First-principles data

DFT-r2SCAN run on YPd5Si2 (Immm) finished: reflectance (450 nm) = 52 %, reflectance (550 nm) = 60 %, reflectance (633 nm) = 61 %, reflectance (650 nm) = 61 %
DFT-r2SCAN run on ScTi3Co4 (P4/mmm) finished: reflectance (450 nm) = 55 %, reflectance (550 nm) = 50 %, reflectance (633 nm) = 48 %, reflectance (650 nm) = 48 %
DFT-r2SCAN run on AlB2-type ytterbium disilicide finished: reflectance (450 nm) = 55 %, reflectance (550 nm) = 70 %, reflectance (633 nm) = 73 %, reflectance (650 nm) = 71 %
r²SCAN+rVV10 run on SnSbAs (Imm2) finished: reflectance (450 nm) = 73 %, reflectance (550 nm) = 72 %, reflectance (633 nm) = 73 %, reflectance (650 nm) = 73 %
DFT-r2SCAN run on Sc3AlN (Cmmm) finished: reflectance (450 nm) = 49 %, reflectance (550 nm) = 48 %, reflectance (633 nm) = 46 %, reflectance (650 nm) = 46 %
DFT-r2SCAN run on Sc2NiPt (Amm2) finished: reflectance (450 nm) = 50 %, reflectance (550 nm) = 56 %, reflectance (633 nm) = 56 %, reflectance (650 nm) = 56 %
DFT-r2SCAN run on Sr2CuGa7 (P-4m2) finished: reflectance (450 nm) = 57 %, reflectance (550 nm) = 60 %, reflectance (633 nm) = 56 %, reflectance (650 nm) = 56 %
r²SCAN+rVV10 run on HgSb2 (Cmcm) finished: reflectance (450 nm) = 75 %, reflectance (550 nm) = 75 %, reflectance (633 nm) = 72 %, reflectance (650 nm) = 71 %
r²SCAN+rVV10 run on SrZn3Sb3 (R-3) finished: reflectance (450 nm) = 41 %, reflectance (550 nm) = 31 %, reflectance (633 nm) = 28 %, reflectance (650 nm) = 28 %
DFT-r2SCAN run on MgNi4Sn6 (I-42m) finished: reflectance (450 nm) = 52 %, reflectance (550 nm) = 55 %, reflectance (633 nm) = 54 %, reflectance (650 nm) = 54 %
DFT-r2SCAN run on Sr3Pd4Ge2 (C2/m) finished: reflectance (450 nm) = 43 %, reflectance (550 nm) = 49 %, reflectance (633 nm) = 51 %, reflectance (650 nm) = 51 %
DFT-r2SCAN run on ZrPd5In4 (P4/mmm) finished: reflectance (450 nm) = 43 %, reflectance (550 nm) = 50 %, reflectance (633 nm) = 60 %, reflectance (650 nm) = 61 %
DFT-r2SCAN run on V2FeCo9 (P4/mmm) finished: reflectance (450 nm) = 61 %, reflectance (550 nm) = 63 %, reflectance (633 nm) = 68 %, reflectance (650 nm) = 68 %
DFT-r2SCAN run on LiTaIr2 (Fm-3m) finished: reflectance (450 nm) = 37 %, reflectance (550 nm) = 51 %, reflectance (633 nm) = 63 %, reflectance (650 nm) = 64 %
DFT-r2SCAN run on TiFe3C (Pm-3m) finished: reflectance (450 nm) = 55 %, reflectance (550 nm) = 53 %, reflectance (633 nm) = 53 %, reflectance (650 nm) = 54 %
DFT-r2SCAN run on EuIr2Si2 (I4/mmm) finished: reflectance (450 nm) = 39 %, reflectance (550 nm) = 43 %, reflectance (633 nm) = 48 %, reflectance (650 nm) = 50 %
DFT-r2SCAN run on Ba2SrRuO6 (Fm-3m) finished: reflectance (450 nm) = 30 %, reflectance (550 nm) = 21 %, reflectance (633 nm) = 22 %, reflectance (650 nm) = 22 %
DFT-r2SCAN run on Y2Pd6Sb3 (P-62m) finished: reflectance (450 nm) = 48 %, reflectance (550 nm) = 54 %, reflectance (633 nm) = 55 %, reflectance (650 nm) = 56 %
r²SCAN+rVV10 run on Y3Se4 (C2/m) finished: reflectance (450 nm) = 21 %, reflectance (550 nm) = 15 %, reflectance (633 nm) = 11 %, reflectance (650 nm) = 11 %
DFT-r2SCAN run on Y2Pt4Al3Ge (P-4m2) finished: reflectance (450 nm) = 46 %, reflectance (550 nm) = 50 %, reflectance (633 nm) = 58 %, reflectance (650 nm) = 60 %
DFT-r2SCAN run on Sr2IrPtSn4 (Amm2) finished: reflectance (450 nm) = 43 %, reflectance (550 nm) = 45 %, reflectance (633 nm) = 44 %, reflectance (650 nm) = 44 %
DFT-r2SCAN run on SrTaGe3 (P63/mmc) finished: reflectance (450 nm) = 49 %, reflectance (550 nm) = 52 %, reflectance (633 nm) = 53 %, reflectance (650 nm) = 53 %
DFT-r2SCAN run on ZrTiMoRh (P4mm) finished: reflectance (450 nm) = 52 %, reflectance (550 nm) = 60 %, reflectance (633 nm) = 59 %, reflectance (650 nm) = 59 %
r²SCAN+U run on CuAsTeO6 (P-31c) finished: reflectance (450 nm) = 13 %, reflectance (550 nm) = 13 %, reflectance (633 nm) = 16 %, reflectance (650 nm) = 16 %
r²SCAN+rVV10 run on SrAs2 (P21/m) finished: reflectance (450 nm) = 36 %, reflectance (550 nm) = 35 %, reflectance (633 nm) = 38 %, reflectance (650 nm) = 39 %
r²SCAN+rVV10 run on SrLa4Te5 (I4/mmm) finished: reflectance (450 nm) = 14 %, reflectance (550 nm) = 12 %, reflectance (633 nm) = 23 %, reflectance (650 nm) = 23 %
DFT-r2SCAN run on Pd6PtGe2 (R-3m) finished: reflectance (450 nm) = 56 %, reflectance (550 nm) = 59 %, reflectance (633 nm) = 63 %, reflectance (650 nm) = 63 %
DFT-r2SCAN run on ZrTa2B4 (Immm) finished: reflectance (450 nm) = 46 %, reflectance (550 nm) = 52 %, reflectance (633 nm) = 53 %, reflectance (650 nm) = 53 %
r²SCAN+rVV10 run on La6GeAs3Cl2 (C2/m) finished: reflectance (450 nm) = 30 %, reflectance (550 nm) = 24 %, reflectance (633 nm) = 25 %, reflectance (650 nm) = 25 %
DFT-r2SCAN run on Ir2MoSi (P4/mmm) finished: reflectance (450 nm) = 58 %, reflectance (550 nm) = 53 %, reflectance (633 nm) = 51 %, reflectance (650 nm) = 51 %
DFT-r2SCAN run on Ca3Ag2AuIn3 (P-62m) finished: reflectance (450 nm) = 56 %, reflectance (550 nm) = 65 %, reflectance (633 nm) = 65 %, reflectance (650 nm) = 64 %
DFT-r2SCAN run on V5MoRu2 (I4/mmm) finished: reflectance (450 nm) = 59 %, reflectance (550 nm) = 60 %, reflectance (633 nm) = 64 %, reflectance (650 nm) = 64 %